First-principles data

* isolated Mg adatom at the A-type step (square microfacet) of Pd(111): transition-state theory on PBEsol (remark: the same calculation in r2SCAN+rVV10 missed its lab check on barriers) single-path hop rate of a step-attached adatom along the step foot at 25 °C 2.1e+07 s⁻¹, single-path hop rate of a step-attached adatom along the step foot at 100 °C 2.6e+08 s⁻¹, single-path hop rate of a step-attached adatom along the step foot at 250 °C 4.4e+09 s⁻¹, single-path hop rate of a step-attached adatom along the step foot at 400 °C 2.1e+10 s⁻¹